compound, space group, system, theory, remark, E_surf [J m-2]
CaMg2PBi (11-20), P3m1, 8.9-Å-thick slab, AM05, doubtful: it includes the strain energy of another functional's geometry, 0.6
Ca2Zn2SiGe (11-20), P-6m2, 8.4-Å-thick slab, r²SCAN, -, 1.2
intermetallic Ti3Co2Cu (110), P4/mmm, 6.3-Å-thick slab, SOGGA, doubtful: it includes the strain energy of another functional's geometry, 2.1
intermetallic Ta3WMo (110), C2/m, 8.6-Å-thick slab, r2SCAN+SOC, doubtful: it includes the strain energy of another functional's geometry, 3.2
zirconium iridium phosphide ZrIrP, P-62m, "(10-10) surface plane, 22.1-Å-thick slab", HSE, doubtful: it includes the strain energy of another functional's geometry, 2.2
intermetallic Co3Al4 (0001), R-3m, 12.8-Å-thick slab, HSE03, doubtful: it includes the strain energy of another functional's geometry, 1.8
Sn2BiSbTe5 (010), Cm, 12.4-Å-thick slab, GGA-PBEsol, -, 0.2
yttrium nickel bromide Y6NiBr10, P-1, "(001) surface plane, 8.3-Å-thick slab", r2SCAN+rVV10, -, 0.2